Simulation summary

Calculations on InCd7P16 (space group P1) (carriers: holes) with HSE06 without spin-orbit coupling, averaged at 300 K, over all directions yield an average hole effective mass (HSE06, no SOC) of 1.07 m_0.